DFT results

1. the aqueous oxidation of the Si-P bond of SiH2(OH)-PH2 (a cluster model of phosphorus-doped silicon) by peracetic acid, 3 further explicit waters, etchant at 1 mol/L, multistep oxidation: ωB97M-V/SMD//B3LYP-D4 (remark: this method missed its lab check; no saddle was found, so a constrained structure stands in for it) ΔEel(TS3, Si–O cleavage + H transfer) vs. separated reactants -318.1 kJ/mol
2. the aqueous cleavage of the Ge-O bond of GeH(GeH3)2-OH (a cluster model of germanium) by HF2⁻, 3 further explicit waters, etchant at 1 mol/L, associative path: ωB97M-V/SMD//B3LYP-D4 (remark: this method missed its lab check; no saddle was found, so a constrained structure stands in for it) electronic energy of TS3 (Ge-O bond cleavage) relative to the separated reactants -32.0 kJ/mol
3. breaking of the Si–N bond by aqueous HF plus H3O⁺ in a Si(NHSiH3)(OSiH3)(OH)-NHSiH3 cluster representing silicon oxynitride, 3 extra explicit H2O, [preassociated etchant] = 1 M, associative mechanism: ωB97M-V/SMD//B3LYP-D4 (remark: this method missed its lab check; no saddle was found, so a constrained structure stands in for it) electronic energy of TS3 (Si-N bond cleavage) relative to the separated reactants -67.9 kJ/mol
4. the aqueous cleavage of the Zn-O bond of Zn(OH)(H2O)2-OIn(OH)2(H2O) (a cluster model of an oxide of In, Ga, Zn or Sn, such as IGZO or ITO) by oxalic acid, 3 further explicit waters, etchant at 1 mol/L, a path on which the metal first binds the new group: ωB97M-V/SMD//B3LYP-D4 (remark: this method missed its lab check; no saddle was found, so a constrained structure stands in for it; includes the metal's uptake of water; the metal may hold too few waters; forms with a further bridge, which can be much lower, were left out) electronic energy of TS3 (Zn-O bond cleavage) relative to the separated reactants -136.2 kJ/mol